First-principles data

Q: What does SevenNet-l3i5 (machine-learned potential) give for Hg2SnCdTe2S2 (P4/mmm)?
A: The enthalpy of mixing ΔH_mix from the P4/mmm end members CdSnHg2Te4 and CdSnHg2S4 is 27.60 meV per atom.

Q: What does PBE give for Hg2SnCdTeS3 (I4/mmm) (remark: doubtful: the cell and its end members may not have kept one structure)?
A: The enthalpy of mixing ΔH_mix from the P4/mmm end members CdSnHg2Te4 and CdSnHg2S4 is 21.51 meV per atom.